Q: What does PBEsol on HSE06 geometries give for Y on Zr's site next to a vacancy of O in monoclinic ZrO2 (space group P21/c) (charge 0, spin 1/2, on the O site with 3 Zr at a mean 2.09 Å, about C1 symmetry, nucleus: O with 2 Zr at 2.03 to 2.07 Å and 1 Y at 2.24 Å, 3.67 Å from the atom with the most spin)?
A: The isotropic ¹⁷O hyperfine coupling a is -5.84 MHz, the axial ¹⁷O hyperfine coupling b (A∥ = a + 2b) is -1.52 MHz, the quadrupole coupling eQVzz/h of ¹⁷O is 1.17 MHz and the net spin on the atom (in its Voronoi cell) is 0.027 electrons.

Q: What does HSE06 give for the nitrogen–vacancy complex (N_{O}–v_{In}) in bixbyite In₂O₃ (space group Ia3̄) (charge 0, spin 1, on the In site with 6 O at a mean 2.19 Å, about C1 symmetry, nucleus: O with 1 N at 1.24 Å, 1.24 Å from the atom with the most spin)?
A: The isotropic ¹⁷O hyperfine coupling a is -29.0 MHz, the axial ¹⁷O hyperfine coupling b (A∥ = a + 2b) is 26.3 MHz, the quadrupole coupling eQVzz/h of ¹⁷O is -7.46 MHz, the field-gradient asymmetry η is 0.36, the net spin on the atom (in its Voronoi cell) is 0.584 electrons and the net s spin on the atom (in its PAW sphere) is 0.010 electrons.

Q: What does r²SCAN on HSE06 geometries give for the nitrogen–nitrogen complex (N_{O}–N_{O}) in ferroelectric orthorhombic HfO₂ (charge +3, spin 1/2, on the O site with 3 Hf at a mean 2.10 Å and the O site with 4 Hf at a mean 2.18 Å, about C1 symmetry, nucleus: O with 3 Hf at 1.96 to 2.12 Å, 3.06 Å from the atom with the most spin) (remark: the electron may be partly the host's own; in a test radical the isotropic part was over 25% off the all-electron value)?
A: The isotropic ¹⁷O hyperfine coupling a is -3.73 MHz and the axial ¹⁷O hyperfine coupling b (A∥ = a + 2b) is -4.22 MHz.

Q: What does DD-PBE0 on HSE06 geometries give for the iron–hafnium complex (Fe_{Ga}–Hf_{Ga}) in monoclinic Ga₂O₃ (charge +1, spin 5/2, on the Ga site with 6 O at a mean 2.00 Å and the Ga site with 6 O at a mean 2.00 Å, about C1 symmetry, nucleus: O with 3 Ga at 1.87 to 2.09 Å and 1 Fe at 2.05 Å, 2.05 Å from the atom with the most spin)?
A: The isotropic ¹⁷O hyperfine coupling a is -10.6 MHz, the axial ¹⁷O hyperfine coupling b (A∥ = a + 2b) is -2.89 MHz, the quadrupole coupling eQVzz/h of ¹⁷O is -2.54 MHz and the net spin on the atom (in its Voronoi cell) is 0.089 electrons.

Task: estimate the DD-PBE0 on HSE06 geometries result for rhodium substituting for titanium in antiferrodistortive SrTiO₃ (charge 0, spin 1/2, about C1 symmetry, nucleus: O with 1 Rh at 1.94 Å, 1 Ti at 2.01 Å and 2 Sr at 2.64 to 2.66 Å, 1.94 Å from the atom with the most spin) (remark: some of the distortion may be the host's own).
Answer: isotropic ¹⁷O hyperfine coupling a -5.49 MHz, axial ¹⁷O hyperfine coupling b (A∥ = a + 2b) -15.4 MHz, quadrupole coupling eQVzz/h of ¹⁷O -5.36 MHz and net spin on the atom (in its Voronoi cell) 0.093 electrons

Task: estimate the PBEsol on HSE06 geometries result for the gallium–copper complex (Ga_{Si}–Cuᵢ) in alpha-quartz SiO₂ (charge -1, spin 1/2, about C1 symmetry, nucleus: O with 1 Si at 1.60 Å, 1 Ga at 1.85 Å and 1 Cu at 1.96 Å, 1.96 Å from the atom with the most spin) (remark: this charge is never the stable one).
Answer: isotropic ¹⁷O hyperfine coupling a -58.5 MHz, axial ¹⁷O hyperfine coupling b (A∥ = a + 2b) -4.57 MHz and net spin on the atom (in its Voronoi cell) 0.035 electrons

Task: estimate the HSE06 result for the zirconium–oxygen complex (Zr_{Y}–Oᵢ) in C-type Y₂O₃ (charge 0, spin 1/2, on the Y site with 6 O at a mean 2.28 Å, about C1 symmetry, nucleus: O with 1 Zr at 2.12 Å, 1 O at 2.17 Å and 3 Y at 2.30 to 2.52 Å, part of the defect and with the most spin) (remark: this charge is never the stable one).
Answer: isotropic ¹⁷O hyperfine coupling a -53.7 MHz, axial ¹⁷O hyperfine coupling b (A∥ = a + 2b) -95.1 MHz, quadrupole coupling eQVzz/h of ¹⁷O -10.7 MHz, field-gradient asymmetry η 0.09, net spin on the atom (in its Voronoi cell) 0.605 electrons and net s spin on the atom (in its PAW sphere) 0.011 electrons

Q: What does r²SCAN on HSE06 geometries give for the carbon–gallium complex (C_{Al}–Ga_{Al}) in sapphire (Al₂O₃) (charge +2, spin 1/2, about C1 symmetry, nucleus: O with 3 Al at 1.86 to 2.02 Å, with the most spin) (remark: in a test radical the isotropic part was over 25% off the all-electron value)?
A: The isotropic ¹⁷O hyperfine coupling a is -86.5 MHz and the axial ¹⁷O hyperfine coupling b (A∥ = a + 2b) is -105 MHz.

Q: What does r²SCAN on HSE06 geometries give for the gallium–tantalum complex (Ga_{Sn}–Ta_{Sn}) in rutile SnO₂ (space group P4₂/mnm) (charge +1, spin 1/2, about Cs symmetry, nucleus: O with 1 Ga at 2.16 Å and 2 Sn at 2.19 to 2.21 Å, with the most spin) (remark: in a test radical the isotropic part was over 25% off the all-electron value)?
A: The isotropic ¹⁷O hyperfine coupling a is -84.9 MHz and the axial ¹⁷O hyperfine coupling b (A∥ = a + 2b) is -106 MHz.

Q: What does r²SCAN on HSE06 geometries give for Al on Zr's site next to W on Hf's site in HfZrO4 (space group Pc) (polar orthorhombic phase, Hf and Zr in alternate (001) planes, charge +2, spin 1/2, about C1 symmetry, nucleus: O with 1 Al at 1.93 Å, 1 Hf at 2.28 Å and 1 Zr at 2.53 Å, with the most spin) (remark: in a test radical the isotropic part was over 25% off the all-electron value)?
A: The isotropic ¹⁷O hyperfine coupling a is -89.7 MHz and the axial ¹⁷O hyperfine coupling b (A∥ = a + 2b) is -108 MHz.

Task: estimate the r²SCAN on HSE06 geometries result for vanadium (V, which isn't a vacancy) on Hf's site in HfSiO4 (space group I41/amd) (charge -1, spin 1, about Cs symmetry, nucleus: O with 1 Si at 1.62 Å, 1 V at 2.01 Å and 1 Hf at 2.20 Å, 2.01 Å from the atom with the most spin) (remark: in a test radical the isotropic part was over 25% off the all-electron value).
Answer: isotropic ¹⁷O hyperfine coupling a 2.48 MHz and axial ¹⁷O hyperfine coupling b (A∥ = a + 2b) -0.78 MHz

Task: estimate the HSE06 result for silver substituting for magnesium in MgO (space group Fm3̄m) (charge +1, spin 1, about Oh symmetry, nucleus: O with 5 Mg at 2.11 to 2.13 Å and 1 Ag at 2.15 Å, 2.15 Å from the atom with the most spin, mean of 6 alike).
Answer: isotropic ¹⁷O hyperfine coupling a -26.1 MHz, axial ¹⁷O hyperfine coupling b (A∥ = a + 2b) -16.7 MHz, quadrupole coupling eQVzz/h of ¹⁷O -4.70 MHz, field-gradient asymmetry η 0.00, net spin on the atom (in its Voronoi cell) 0.189 electrons and net s spin on the atom (in its PAW sphere) 0.008 electrons

Q: What does PBEsol on HSE06 geometries give for the sulfur–vacancy complex (S_{O}–v_{Zn}) in wurtzite ZnO (space group P6₃mc) (charge -1, spin 1/2, about Cs symmetry, nucleus: O with 3 Zn at 1.89 to 1.90 Å, 3.01 Å from the atom with the most spin, mean of 2 alike) (remark: this charge is never the stable one)?
A: The isotropic ¹⁷O hyperfine coupling a is -14.8 MHz, the axial ¹⁷O hyperfine coupling b (A∥ = a + 2b) is -16.2 MHz, the quadrupole coupling eQVzz/h of ¹⁷O is 2.68 MHz and the net spin on the atom (in its Voronoi cell) is 0.106 electrons.

Task: estimate the DD-PBE0 on HSE06 geometries result for Al on Ge's site next to Al on Ge's site in rutile GeO2 (space group P42/mnm) (charge -1, spin 1/2, about Cs symmetry, nucleus: O with 3 Ge at 1.89 to 1.90 Å, 2.66 Å from the atom with the most spin, mean of 2 alike).
Answer: isotropic ¹⁷O hyperfine coupling a -2.60 MHz, axial ¹⁷O hyperfine coupling b (A∥ = a + 2b) -4.24 MHz, quadrupole coupling eQVzz/h of ¹⁷O 7.73 MHz and net spin on the atom (in its Voronoi cell) 0.020 electrons

Task: estimate the PBEsol on HSE06 geometries result for platinum substituting for titanium in rutile TiO₂ (space group P4₂/mnm) (charge +1, spin 1/2, about C1 symmetry, nucleus: O with 3 Ti at 1.93 to 1.99 Å, 2.76 Å from the atom with the most spin, mean of 2 alike).
Answer: isotropic ¹⁷O hyperfine coupling a -2.12 MHz, axial ¹⁷O hyperfine coupling b (A∥ = a + 2b) -3.18 MHz, quadrupole coupling eQVzz/h of ¹⁷O 1.15 MHz and net spin on the atom (in its Voronoi cell) 0.019 electrons